Simulation summary

Within r2SCAN+rVV10, single Cs atom on freestanding monolayer 1H-WS₂ with one W and its six coordinating S atoms removed (at the saddle point for penetration through the sheet) is found to have an E_def of the sheet of 0.28 eV.
Within r2SCAN+rVV10, one cobalt atom on an unsupported 1T-PtS₂ monolayer with two sulfur vacancies, one on each side, at the closest possible distance (at the saddle point for penetration through the sheet) is found to have an E_def of the sheet of 1.30 eV.
Within r2SCAN+rVV10, single Sr atom on freestanding 1H-MoSe₂ monolayer with two adjacent Se column vacancies (four Se atoms missing) (at the saddle point for penetration through the sheet) is found to have an E_def of the sheet of 1.08 eV.
one strontium atom on an unsupported 1T-ZrS₂ monolayer with two sulfur vacancies, one on each side, at the closest possible distance (at the saddle point for penetration through the sheet) was studied in r2SCAN+rVV10, where its E_def of the sheet equals 2.64 eV.
Mn/InSe monolayer with one upper-face Se monovacancy (one Mn atom, no substrate) (at the saddle point for penetration through the sheet) was studied in r2SCAN+rVV10, where its E_def of the sheet equals 1.71 eV.
one Ar atom on free-standing monolayer 1H-WSe2 with two Se vacancies, one in each face and as close as they can be (at the transition state for passing through) was studied in r2SCAN+rVV10 (remark: bonds of the sheet break open; new bonds form within the sheet), where its distortion energy of the sheet equals 3.91 eV, its total spin moment Ms equals 0.00 μB, its maximum magnitude of an atomic moment opposed to the main moment, PAW-sphere integrated equals 0.45 μB and its magnitude of the largest atomic moment in its PAW sphere equals 0.45 μB.